Calculated properties

With rev-vdW-DF2, we obtain for SiF3 adsorbed on Si-terminated ZrSi2(021) (axes c < a < b) a nearest surface Zr distance from adsorbate F of 2.56 Å, a shortest bond between an Si atom of the adsorbate and an Si atom of the surface of 2.30 Å, a nearest surface Zr distance from adsorbate Si of 3.35 Å and a max. F-Si bond length (adsorbate) of 1.64 Å.